DFT results

Crystal; Theory; Remark; Result
InGaAs (56.25% In)/InAlAs (62.5% In) on In0.5Al0.5As(001); HSE06 + SOC; -; "CBO (In0.625Al0.375As − In0.5625Ga0.4375As) 0.373 eV; VBO (In0.5625Ga0.4375As − In0.625Al0.375As) 0.175 eV; calculated band gap Eg of In0.5625Ga0.4375As 0.605 eV; calculated band gap Eg of In0.625Al0.375As 1.15 eV"
P-4m2 Ga2AsP(001) [zincblende (100)] grown on C2/m Gd3BiO3(100); r2SCAN+rVV10 with HSE06 band edges; 4f levels left out; "VBO (Ga2AsP − Gd3BiO3) -1.13 eV; CBO (Ga2AsP − Gd3BiO3) 0.0124 eV"